Calculated properties

Calculations on V5CoGe2 [P-4m2] (on the lattice of V5CoSi2) with r²SCAN-L yield a mean density of states in a window of roughly ±0.2 eV centred on EF of 0.760 states/eV per atom.
Calculations on orthorhombic Be₃STe₃Zn [Ima2, #46] with HSE12 (remark: doubtful: it includes the strain energy of another functional's geometry) yield an energy difference ΔE with respect to the R3m ordered configuration of 4.031 meV/atom.
Calculations on CoNiGa2 [P4/mmm] (P4/mmm order with 33% unlike pairs) with rev-vdW-DF2 yield a mean density of states in a window of roughly ±0.4 eV centred on EF of 0.503 states/eV per atom.
Calculations on rhombohedral As₄Ga₅Sb [R3̄m, #166] with r²SCAN yield a volume per atom of 19.9 Å3/atom.
Calculations on rhombohedral Pd₆Se (palladium selenide) [R3̄m, #166] with GFN1-xTB (tight binding) yield a volume per atom of 15.7 Å3/atom.
With rSCAN, we obtain for tetragonal copper gallium diselenide [P4₂/m, #84] a heat of formation of -0.43 eV atom⁻¹. Measurements on CuGaSe2 (I-42d) find a formation enthalpy of -316.6 kJ/mol.
Calculations on tetragonal silver thiophosphate [I4̄2m, #121] ((001)-plane biaxial strain: -3%, cell clamped out of plane) with PBEsol+D3 yield a ΔE vs. the undeformed cell of 19.26 meV/atom and an average in-plane stress (σxx + σyy)/2 (tensile > 0) of -5.490 GPa.
Calculations on monoclinic AlAs₂GaIn₂Sb₂ [Cm, #8] (-0.8% axial strain in the [001] direction) with GGA-PBEsol yield a theoretical electronic band gap of 0.00 eV.
Calculations on monoclinic Ti-Cu compound Ti₃Cu₇ [C2/m, #12] with r²SCAN (remark: doubtful: it includes the strain energy of another functional's geometry) yield a heat of formation of 0.00 eV atom⁻¹.
Calculations on trigonal C₂Pb₂TiZr₃ [P3m1, #156] with HSE yield a volume per atom of 17.6 Å3/atom.
With r²SCAN+D3(BJ), we obtain for triclinic C₁₆H₁₀ZnN₄O₂ [P1̄, #2] (+1.2% axial strain in the [100] direction) (remark: doubtful: the cell isn't fully relaxed) a volume per atom of 9.8 Å3/atom.
Calculations on hexagonal Ba-Mg-In-Ga compound Ba₃Mg₃In₂Ga [P6̄2m, #189] (+1% isotropic strain within the (112̄0) plane) with TM yield a mean density of states in a window of roughly ±0.2 eV centred on EF of 0.948 states/eV per atom.